DFT results

r2SCAN run on diamond-cubic Ge in Fd-3m, interstitial Zn, at the measured lattice, charge +2 finished: ⟨q_Bader⟩ over 4 Ge atoms at 2.6 Å from the defect centre = -0.11 e, ⟨q_Bader⟩ over 6 Ge atoms at 2.9 Å from the defect centre = -0.04 e, ⟨q_Bader⟩ over 5 Ge atoms at 4.7 Å from the defect centre = 0.01 e